Formula, Space group, System, Functional, Remark, Result
wurtzite GaN, P63mc, "Fe on Ga's site next to interstitial N, charge +2, spin 2, about C1 symmetry, nucleus: Fe with 5 N at 1.93 to 2.04 Å, part of the defect and with the most spin", DD-PBE0 on HSE06 geometries, "transition-metal guests' couplings missed their lab check; may be spin-contaminated; the orbital term is left out, and may be large", isotropic ⁵⁷Fe hyperfine coupling constant A_iso -9.81 MHz; iron-57 axial hyperfine constant (A∥ − A_iso)/2 2.38 MHz
ferroelectric orthorhombic hafnia, -, "N(O)–N(O) pair, q = -1, S = 1/2, 3-fold and 4-fold coordinated O sites with mean Hf–O distances of 2.10 and 2.18 Å, approximate C1 symmetry", DD-PBE0 on HSE06 geometries, this charge is never the stable one; the electron may be partly the host's own, summed spin population Σρ(Hf) -0.01 electrons; summed spin population Σρ(N) 0.87 electrons; summed spin population Σρ(O) 0.14 electrons
periclase (magnesia), -, "Sc(Mg)–Na(Mg) pair, charge 0, atom: O with 4 Mg at 2.03 to 2.14 Å, 1 Sc at 2.08 Å and 1 Na at 2.24 Å, 2.1 Å from the defect", r²SCAN, -, ground-state partial charge on oxygen from Bader analysis -1.58 e; Bader charge difference Δq of O (defective minus pristine crystal) 0.09 e
S diffusion along the (10-11)[1-210] symmetric tilt grain boundary in hcp Ru, -, -, GGA-PBEsol, the same calculation in r2SCAN missed its lab check, migration energy of the S–vacancy pair on Ru sites along [12̄10] 2.13 eV; migration energy of the S–vacancy pair on Ru sites along [101̄2̄] 2.77 eV; E_m of the S interstitial/interstitialcy along [12̄10] 1.18 eV; E_m of the S interstitial/interstitialcy along [101̄2̄] 2.74 eV